Simulation summary

DFT-HSE06 predicts that K2Bi8Se13 (space group P-1) has a computed largest Eg near the Fermi energy of 1.359 eV and a computed energy gap between occupied and unoccupied states of 1.359 eV. In experiments on K2Bi8Se13 (β, P21/m), the optical gap is 0.59 eV (infrared absorption).
DFT-PBEsol gives the (10-10) surface plane of GeNb3Si2Ti3 (space group P-62m) (17.7 Å thick layer) a γ_surf of 2.70 J m-2.